Computed values

## (101) surface of α-cristobalite SiO2 with a single-silanol density of 4.9 nm⁻², C atom (in C6H20HfN3O3Sn; bonded to 3 H and N; C-N 1.47 Å; one of 2 alike) of the adsorbed product of the step Sn-O-H* + Hf(NMe2)4 → Sn-O-Hf(NMe2)3* + HNMe2 (earlier: SnCl4 binds at O-H and loses Cl as HCl, then H2O replaces the grafted group's Cl with OH, releasing HCl (three times)), θ = 0.61 nm⁻²
HSE06 ΔSCF on r²SCAN+rVV10 geometries results
remark: not checked against measurements; the product may have lower forms
C 1s CLS referenced to C bonded to 3 H and N in free Hf(NMe2)4, average of 8 like atoms: 0.73 eV

## AlF3, recoiling Al atom, α-AlF3 structure, bonded to 6 F, 176-atom cell at 0 K, kicked along [0.3 0.7 -1 0.59], 9° from pointing at a bonded neighbour, on a line that passes 0.3 Å from the F atom 1.8 Å ahead, one trajectory after a recoil of 67.5 eV
r²SCAN molecular dynamics results
displacement of the primary knock-on atom from its lattice site at 406.86 fs: 0.14 Å
displacement of the primary knock-on atom from its lattice site at 609.67 fs: 0.20 Å

## a-InZnO (In:Zn = 5:1), O atom (of a hydroxyl; neighbours Zn at 1.97 Å (which has 5 O), In at 2.18 Å (5 O); H at 0.974 Å; 0.97 Å from the defect) at interstitial H (charge -1; as a hydroxyl; nearest metals Zn at 2.5 Å, In at 2.6 Å, In at 2.6 Å, In at 2.7 Å and In at 3.1 Å)
r²SCAN ΔSCF results
remark: a learned potential made the glass; it may ionize in a larger cell; metals trap two of the electrons, and in HSE06 such forms are almost never as stable as charge +1; includes a lasting rearrangement of the glass; without the cell's charged background, about 0.2 eV higher per unit of positive charge
O 1s binding energy relative to the average for oxygen in the defect-free film: 0.72 eV

## R3m InGaZnO4 with 25% of the Zn atoms replaced by Ti (3.1×10²¹ cm⁻³), gallium and zinc occupying different crystal layers, neutral dopant superlattice, r2SCAN cell parameters of the undoped host, site symmetry m (C_s), SOC excluded
LAK on r²SCAN geometries results
remark: not checked against measurements; another form is close in energy, and other methods may prefer it; the valence band edge is ill-defined
energy of the lowest majority-spin VBM-derived level relative to the undoped VBM: -2.052 eV
spectral weight carried by the lowest level split from the top of the valence band, for majority spin: 8 %
shift of the second-lowest majority-spin VBM-derived level upon doping: -1.037 eV
VBM spectral weight in the second lowest of its split levels (majority spin): 12 %
change in energy on doping of the third-lowest level split from the valence band edge, majority spin: -0.890 eV
spectral weight of level 3 (third-lowest in energy) of the split valence band edge, majority spin: 10 %

## tetragonal PbTiO3 in P4mm, interstitial Co, in the growth that favours it most, with chemical potentials relative to the elements of 0 eV for Co
r²SCAN with HSE06 band edges results
remark: a lower state may be missing; not checked against measurements
defect formation energy ΔH_D,q (q = 0, E_F = E_V): 2.36 eV
defect formation energy ΔH_D,q (q = -1, E_F = E_V): 5.82 eV

## amorphous Ga-Zn oxide (Ga:Zn = 1:5), H atom (of a hydroxyl; nearest O at 0.977 and 1.91 Å; its O has Zn at 1.98 Å (which has 4 O), Zn at 2.07 Å (5 O), Zn at 2.40 Å (5 O)) at interstitial H (charge +1; as a hydroxyl; nearest metals Zn at 2.4 Å, Zn at 2.5 Å, Zn at 2.6 Å, Zn at 2.8 Å and Zn at 2.8 Å)
r2SCAN results
remark: such values missed their lab check, which had only other elements; a learned potential made the glass
C_Q (e²qQ/h) of ²H: 0.258 MHz
electric field gradient asymmetry parameter: 0.03

## amorphous oxide with a metal composition of In:Ga:Zn = 4:1:1, O atom (bonded to 3 In; 3.83 Å from the defect) at an O vacancy (charge +2; the missing O was bonded to 3 In; nearest metals In at 2.3 Å, In at 2.4 Å, In at 2.8 Å, In at 3.6 Å and In at 3.6 Å)
r2SCAN results
remark: not checked against measurements; a learned potential made the glass; includes a lasting rearrangement of the glass; without the cell's charged background, about 0.2 eV higher per unit of positive charge; with the core hole its sign may differ
initial-state chemical shift of the O 1s binding energy from its mean in the defect-free film: -0.07 eV
initial-state ΔBE(O 1s) vs. the same atom without the defect: 0.33 eV

## interstitial H near the SiO2/GaN(1-100) interface, depth of 1.9 Å in amorphous SiO2 from interface 2, 1 O neighbor(s) in charge state +1, 1 Si neighbor(s) in charge state -1
HISS results
remark: one site in one model; shallow levels aren't counted; its depth differs with its charge
q(E_F = E_VBM), GaN: 1 e
q(E_F = E_CBM), GaN: -1 e

## m-O2Zr, germanium–hafnium complex (Ge_Zr–Hf_Zr), charge -1, spin 1/2, about C1 symmetry, nucleus: O with 1 Ge at 1.84 Å, 1 Zr at 2.07 Å and 1 Hf at 2.15 Å, 1.84 Å from the atom with the most spin
HSE06 results
remark: this charge is never the stable one
isotropic ¹⁷O HFCC: -49.1 MHz
anisotropic ¹⁷O hyperfine coupling constant b (A∥ = a + 2b): -13.3 MHz
¹⁷O C_Q: -3.87 MHz
asymmetry parameter η: 0.40
atomic spin population (Voronoi partitioning): 0.077 electrons
s-projected spin magnetization within the atom's PAW sphere: 0.006 electrons

## Ru(cymene)(chd) adsorbed on Ru(10-15) precovered with 11.8 H per nm², 1.69 nm² cell, chd: 1,3-cyclohexadiene, cymene: p-cymene
rev-vdW-DF2 results
remark: an adsorbate's ring lies on the surface, and has nearly left its metal; an adsorbed state may be short-lived; it may split as it lands
adsorbate net charge from Bader charge analysis: -0.57 e
ΔΦ (after minus before adsorption): -1.45 eV
highest harmonic vibrational frequency of the adsorbate: 3047 cm⁻¹

## gas-phase reaction CH3C(CH3)NCHCH2 → CH3C(CH3)N + CH2CH
r²SCAN-D4//PBE0-D3(BJ) results
remark: not checked against measurements
enthalpy of reaction at 298 K: 342.0 kJ/mol

## Ga vacancy with added 3 H near the interface of Al2SiO5 on GaN(0001), distance from interface 1 3.5 Å, within GaN, (0001) Ga-face in contact with Al2SiO5
HSE06 results
remark: one site in one model; its depth differs with its charge
total spin moment in charge state +5: 1 μ_B
Hirshfeld spin on the main spin-bearing atom, N, q = +5: 0.37 μ_B

## polar o-phase (Pca21) Hf0.5Zr0.5O2 (001) layer between two grounded Si-terminated CoSi2 (001) contacts, 8 cation planes thick, ordered alloy, fluorite-type CoSi2 strained to fit the film, abrupt single-domain model, polarization counted from cubic fluorite, with 1 O added for each outermost cation at its top interface, at the top electrode
LDA on r²SCAN+rVV10 geometries results
remark: the same calculation in r2SCAN+rVV10 missed its lab check; the electrode is strained by up to 5.1%; an electrode reconstructed; includes any change in the interface's bonding
n-type Schottky barrier for P away from the electrode relative to P toward it: 0.25 eV

## SiH2CH3 adsorbed on Si-terminated tetragonal MoSi2(112) precovered with 3.6 (Cp) per nm², lateral cell area: 1.65 nm²
RPBE//rev-vdW-DF2 results
remark: the same calculation in rev-vdW-DF2 missed its lab check on clean surfaces; the layer rearranges into a higher form than its reference, and a lower one may exist; the search may have missed a lower arrangement of the layer; the clean surface's cell may differ in width
ΔE_ads relative to the clean surface (positive = weaker adsorption): 1.40 eV

## In2O3 in the amorphous phase, In atom (bonded to 6 O; to 5 O without the defect; 2.38 Å from the defect) at interstitial H (charge -1; as a hydroxyl; nearest metals In at 2.4 Å, In at 2.6 Å, In at 2.6 Å, In at 2.9 Å and In at 2.9 Å)
r2SCAN results
remark: not checked against measurements; a learned potential made the glass; it may ionize in a larger cell; metals trap two of the electrons, and in HSE06 such forms are almost never as stable as charge +1; includes a lasting rearrangement of the glass; without the cell's charged background, about 0.2 eV higher per unit of positive charge; with the core hole its sign may differ
initial-state chemical shift of the In 1s binding energy from its mean in the defect-free film: 0.44 eV
initial-state ΔBE(In 1s) vs. the same atom without the defect: 0.05 eV

## amorphous oxide with a metal composition of In:Ga:Zn = 1:4:1, O atom (bonded to 1 In, 1 Ga and 1 Zn at 1.79 to 2.26 Å), non-defective cell, melt-quench realization 5
HSE06 on r²SCAN geometries results
remark: such values missed their lab check; a learned potential made the glass
oxygen-17 quadrupolar coupling C_Q: 5.67 MHz